{"compound": "amorphous Al2O3 surface at a coverage of 7.2 OH per nm²", "system": "Ru atom (in a molecule with no bond to the surface; bonded to 10 C) of intact adsorbed RuCp2, at a coverage of 0.90/nm²", "method": "HSE06 ΔSCF on r2SCAN+rVV10 geometries", "remark": "not checked against measurements; one small patch, and a learned potential made the glass; the surface is metastable, as it has a lower form; less sure for a transition metal in a compound", "core-level Ru 3d5/2 binding-energy shift (relative to Ru bonded to 10 C in gaseous RuCp2) [eV]": -0.52}
{"compound": "bare, unpassivated (110) RuAl", "system": "surface Ru atom (bonded to H, 6 Al and 4 Ru; level with the adsorbate-free surface's top heavy atom) beside intact adsorbed (2,4-dimethylpentadienyl)(ethylcyclopentadienyl)ruthenium, at a coverage of 1.00/nm²", "method": "PBEsol ΔSCF on r2SCAN+rVV10 geometries", "remark": "its lab check passed, but had no case like this; partly dissociated, with a bond stretched by over 18%", "Ru 3d5/2 core-level shift with respect to the substrate line [eV]": -0.18}